full-Heusler ScPt2Sn | r2SCAN | optical reflectivity R at 450 nm: 30 % | optical reflectivity R at 550 nm: 40 % | optical reflectivity R at 633 nm: 67 % | optical reflectivity R at 650 nm: 70 %
Sr3Pd4Sn2 (C2/m, #12) | r2SCAN | optical reflectivity R at 450 nm: 42 % | optical reflectivity R at 550 nm: 53 % | optical reflectivity R at 633 nm: 59 % | optical reflectivity R at 650 nm: 61 %
Pd2Ag5Au2 (P-1, #2) | r2SCAN | optical reflectivity R at 450 nm: 52 % | optical reflectivity R at 550 nm: 57 % | optical reflectivity R at 633 nm: 63 % | optical reflectivity R at 650 nm: 65 %
MnPt2 (Cmcm, #63) | r2SCAN | optical reflectivity R at 450 nm: 61 % | optical reflectivity R at 550 nm: 61 % | optical reflectivity R at 633 nm: 61 % | optical reflectivity R at 650 nm: 62 %
NbBeBi (Cmcm, #63) | r2SCAN+rVV10 | optical reflectivity R at 450 nm: 50 % | optical reflectivity R at 550 nm: 49 % | optical reflectivity R at 633 nm: 49 % | optical reflectivity R at 650 nm: 49 %
TaS3 (P21/m, #11) | r2SCAN+rVV10 | optical reflectivity R at 450 nm: 31 % | optical reflectivity R at 550 nm: 41 % | optical reflectivity R at 633 nm: 43 % | optical reflectivity R at 650 nm: 44 %
Ta4CN3 (Pm-3m) | r2SCAN | optical reflectivity R at 450 nm: 82 % | optical reflectivity R at 550 nm: 90 % | optical reflectivity R at 633 nm: 88 % | optical reflectivity R at 650 nm: 88 %
ZrCoGe (P4/nmm, #129) | r2SCAN | optical reflectivity R at 450 nm: 43 % | optical reflectivity R at 550 nm: 45 % | optical reflectivity R at 633 nm: 50 % | optical reflectivity R at 650 nm: 51 %
Ca6Pd5Zn (Immm, #71) | r2SCAN | optical reflectivity R at 450 nm: 52 % | optical reflectivity R at 550 nm: 67 % | optical reflectivity R at 633 nm: 74 % | optical reflectivity R at 650 nm: 75 %
TiRhIrIn (F-43m, #216) | r2SCAN | optical reflectivity R at 450 nm: 51 % | optical reflectivity R at 550 nm: 45 % | optical reflectivity R at 633 nm: 50 % | optical reflectivity R at 650 nm: 51 %
Mg3Rh2Pt (P4/mmm) | r2SCAN | optical reflectivity R at 450 nm: 56 % | optical reflectivity R at 550 nm: 63 % | optical reflectivity R at 633 nm: 65 % | optical reflectivity R at 650 nm: 65 %
ScHf2InC (P4/mmm, #123) | r2SCAN | optical reflectivity R at 450 nm: 55 % | optical reflectivity R at 550 nm: 49 % | optical reflectivity R at 633 nm: 45 % | optical reflectivity R at 650 nm: 44 %